We ran GGA-PBE on Li2TaNbO6 (R3) and found that its m_h* (harmonic average over directions) is 1.779 m₀.